First-principles data

Within r2SCAN, the 193Ir nuclear gamma resonance (NGR) spectrum of Y4RuIr3 (I4/mmm) is found to have a mean isomer shift δ with respect to metallic iridium of 1.27 mm/s. ScAgBi2 (P4/mmm) was studied in r2SCAN, where its DOS at the Fermi level equals 0.54 per eV per atom. LaPdZn2In (Imm2) was studied in r2SCAN, where its La-site Vzz equals 8.68 ×10²¹ V/m², its EFG asymmetry (La) equals 0.21, its La NQCC (absolute value) equals 43.2 MHz, its highest La NQR frequency equals 9.22 MHz, its Pd-site Vzz equals -6.08 ×10²¹ V/m² and its EFG asymmetry (Pd) equals 0.20. RbCdMnCl5 (C2/c) was studied in HSE06, where its largest sphere-integrated Mn moment magnitude equals 4.34 μB. Pd5Bi (Cmme) was studied in r2SCAN, where its ⟨q_Bader⟩(Pd) equals -0.14 e and its ⟨q_Bader⟩(Bi) equals 0.69 e. Within r2SCAN, InGa2CrS6 (C2/c) is found to have an average Bader volume of In of 14.9 Å^3, an average Bader volume of Ga of 12.5 Å^3, an average Bader volume of Cr of 10.1 Å^3 and an average Bader volume of S of 25.6 Å^3. Within r²SCAN shifted to the HSE06 gap, TlGeAsO6 (P312) is found to have a calculated absorption onset energy minus bandgap of 0.42 eV, a direct-transition absorption onset at α = 10 × 10⁴ cm⁻¹ of 4.39 eV, a direct absorption coefficient at 589 nm of 0.00 per μm and a η_max of an ideal 0.5 μm thick solar cell (direct transitions only) of 6.3 %. Within r²SCAN+rVV10, PtSe2Cl2 (C2/m) is found to have a ΔEf of -0.57 eV per atom.